Simulation summary

Hf5ZrS3 (R3) by AM05 (remark: doubtful: it includes the strain energy of another functional's geometry) => mixing enthalpy with respect to P-3m1 Zr2S and P-3m1 Hf2S 1.259 meV atom⁻¹